Simulation summary

Compound & Case & Theory & Remark & Result \\
\hline
free-standing ZrO$_{2}$ slab (parent phase: polar orthorhombic Pca21, orientation: (001), cation layers: 8) & polar c axis, 2 H$_{2}$O adsorbed on each surface per 27 Å² cell, surfaces labeled by the as-cut polarization & r2SCAN+rVV10 & not checked against measurements; the film left that phase as it relaxed, and what it became depends on the search & ECoN in cation layer 7 (numbered from the positive face of the polarization) 6.7; ECoN in cation layer 8 (numbered from the positive face of the polarization) 6.7 \\
free-standing Hf$_{0.5}$Zr$_{0.5}$O$_{2}$ slab (parent phase: polar orthorhombic Pca21, orientation: (101), cation layers: 7) & polarization along the c axis, alternating Hf/Zr layers, bare surfaces & r2SCAN+rVV10 & not checked against measurements & ECoN in cation layer 7 (numbered from the positive face of the polarization) 4.8 \\
(0001) slab in vacuum with 10 cation layers cleaved from bulk wurtzite AlN (space group P6_3mc) & pristine surface & r2SCAN+rVV10 & not checked against measurements & ECoN in cation layer 7 (numbered from the positive face of the polarization) 4.0; ECoN in cation layer 8 (numbered from the positive face of the polarization) 4.0; ECoN in cation layer 9 (numbered from the positive face of the polarization) 4.0; ECoN in cation layer 10 (numbered from the positive face of the polarization) 3.8 \\
T-phase (P42/nmc) HfO$_{2}$ (100) film with 8 layers of metal ions and vacuum on both sides & indices based on a 3.6 × 3.6 × 5.2 Å unit cell, 1×2 in-plane supercell, no adsorbates & r2SCAN+rVV10 & not checked against measurements; it may have no barrier to the lower form; only metastable & effective coordination number CN_eff for cation plane 7, starting from the termination with the higher vacuum level 6.5; effective coordination number CN_eff for cation plane 8, starting from the termination with the higher vacuum level 5.6 \\
unsupported MgO(210) film (NaCl structure, Fm-3m, 16 cation layers) & 4 adsorbed H$_{2}$O per face in a 2×1 cell (39 Å²) & r2SCAN+rVV10 & not checked against measurements & effective CN in cation plane 7, numbered from the surface inward and averaged over both faces 6.0; effective CN in cation plane 8, numbered from the surface inward and averaged over both faces 6.0 \\
(001)-cut slab of θ-Al$_{2}$O$_{3}$ (C2/m) with 7 cationic layers and vacuum on both sides & indexed with a = 11.8 Å, b = 2.9 Å, c = 5.6 Å, no adsorbates & r2SCAN+rVV10 & not checked against measurements & effective coordination number CN_eff for cation plane 7, starting from the termination with the higher vacuum level 3.9 \\
(0001) slab in vacuum with 10 cation layers cleaved from bulk wurtzite ZnO (space group P6_3mc) & pristine surface & r2SCAN+rVV10 & not checked against measurements; the relaxation didn't fully converge & ECoN in cation layer 7 (numbered from the positive face of the polarization) 4.0; ECoN in cation layer 8 (numbered from the positive face of the polarization) 4.0; ECoN in cation layer 9 (numbered from the positive face of the polarization) 3.9; ECoN in cation layer 10 (numbered from the positive face of the polarization) 3.8 \\
a free-standing (010) film of 10 cation layers cut from β (C2/m) Ga2O3 & indexed on a 12.2 × 3.0 × 5.8 Å cell, with 2 × (O replaced by 2 F) on each face per 69 Å² cell & r2SCAN+rVV10 & not checked against measurements & effective coordination number CN_eff for cation plane 7, starting from the termination with the higher vacuum level 4.9; effective coordination number CN_eff for cation plane 8, starting from the termination with the higher vacuum level 4.8; effective coordination number CN_eff for cation plane 9, starting from the termination with the higher vacuum level 4.9; effective coordination number CN_eff for cation plane 10, starting from the termination with the higher vacuum level 4.4 \\